Computed values

SSe6Ta2TeW2 [No. 8] by r²SCAN+rVV10 (remark: doubtful: it includes the strain energy of another functional's geometry) -> formation energy referenced to the Pm phases of TaWSe3Te and TaWSe3S -0.071 meV per atom